Calculated properties

A-type lanthanum oxide, +3.6% shear, axes [11-20] and [1-100]; WC; energy relative to the unstrained cell: 3.069 meV/atom; shear stress: 1.667 GPa